Computed values

Formula  Symmetry  Case  Functional  Remark  Result
HfPdSi  P21/m  (010) surface, 7.8 Å film  HSE06  doubtful: it includes the strain energy of another functional's geometry  surface energy 2.38 J/m²
TiNbV4  F-43m  neutral V-on-Nb antisite, 24-atom cell, from the pure elements  LAK  doubtful: it includes the strain energy of another functional's geometry  defect formation energy 0.26 eV
Cd₅HgSe₅Te  Cm  neutral Se-site vacancy (V_Se) (site 5 of 5), 36-atom simulation cell, with respect to the elemental phases  r²SCAN  -  defect formation energy 2.08 eV
Ag₂GeTe₃(010)  Cc  6.7 Å thick  HSE06  -  ionization potential 5.38 eV
Ta₂Mo₅ intermetallic  R3̄m  -  r²SCAN  -  volume 16.2 Å³ per atom
ZrIrCoZn intermetallic  F4̄3m  -  r²SCAN  -  energy of formation -0.46 eV per atom
Ir2Pt  -  (010) film, about 12 Å thick  HSEsol  -  calculated band gap 0.00 eV
Sr₂Cu intermetallic  -  thin film exposing the (110) face, ~8 Å thick, outermost Cu replaced by Au  r²SCAN  -  calculated band gap 0.00 eV
Ba2TiRuO6  P4/mmm  neutral Ti-on-Ba antisite, 30-atom cell, from the pure elements  LDA  doubtful: it includes the strain energy of another functional's geometry  defect formation energy 2.72 eV
MgNi₄P₂ (magnesium nickel phosphide)  P4₂/mnm  Cd-for-Mg substitution (Cd_Mg), 1 in every 4 substituted  r²SCAN  -  density of states within about 0.4 eV of the Fermi level 0.518 states/eV per atom
Ga₂SiSe  I4̄2d  -  GLLB-SC  -  calculated band gap 1.86 eV
SrRh2Zn2  Fmmm  In substituting for Zn (5-fold site), 1 in 12  GGA-PBEsol  -  substitution energy -0.38 eV
Sc₂AsPO₆  R3m  -  SOGGA11  -  energy of formation -2.16 eV per atom
MgZrPd₂ intermetallic  Fm3̄m  (110) face, 6.9 Å thick  rVV10  doubtful: it includes the strain energy of another functional's geometry  surface energy 1.46 J/m²
ordered Cd₀.₂₅Hg₀.₃₇₅Zn₀.₃₇₅S  P4̄  Al-for-Zn substitution (Al_Zn) (site 1 of 2), 1 in every 6 substituted  GGA-PBEsol  -  calculated widest gap near the Fermi level 0.660 eV; calculated gap between filled and empty levels 0.000 eV
Co2AlSi  Fm-3m  (110) surface, 5.9 Å film  GGA-PBEsol  -  density of states within about 0.2 eV of the Fermi level 0.631 states/eV per atom; largest spin moment on one atom 0.000 μB